Simulation summary

Compound & Symmetry & Functional & Result \\
\hline
cuspidine-type Gd$_{4}$Ga$_{2}$O$_{9}$ & - & HSE06 & computed minimum direct band gap 5.23 eV; computed band gap in the presence of spin-orbit coupling 5.21 eV \\
Pd4AuIn3 & P4/mmm & r2SCAN+rVV10 & theoretical density 11.95 g/cm³; decomposition energy ΔE$_{d}$ (compound minus competing phases) 13 meV/atom; cohesive energy per atom 4.22 eV per atom; D(E$_{F}$) 0.34 per eV per atom \\
(010) monoclinic AuGaSe$_{2}$ surface & Cc & r2SCAN+rVV10 & surface energy per unit area 0.45 J m⁻² \\
YThN2 & P4/mmm & Ziman's formula (on r2SCAN's electron-phonon coupling, with PBEsol's spin-orbit correction) & d ln ρ$_{e}$-ph/dT at T = 300 K (r2SCAN, SOC-corrected where applicable) 0.435 % per K \\